Simulation summary

Ni3PtCa2 in R-3m, neutral interstitial N, 24-atom cell, μi = μi(pure element) by HSE06 hybrid DFT (remark: doubtful: it includes the strain energy of another functional's geometry) → formation energy E_f -0.5 eV
NiTeO4 in Imma, neutral interstitial Li, 24-atom cell, μi = μi(pure element) by r2SCAN+rVV10 (remark: not the ground state; doubtful: it includes the strain energy of another functional's geometry) → formation energy E_f -3.0 eV
Sn3Au in C2, neutral Au vacancy (site 2 of 3), tin-rich, 32 atoms/cell by HSE06 hybrid DFT (remark: doubtful: it includes the strain energy of another functional's geometry) → formation energy E_f 0.7 eV
Zn4PdPt2 in I4/mmm, neutral Pd vacancy, 28-atom cell, μi = μi(pure element) by HSE06 hybrid DFT (remark: doubtful: it includes the strain energy of another functional's geometry) → formation energy E_f 1.0 eV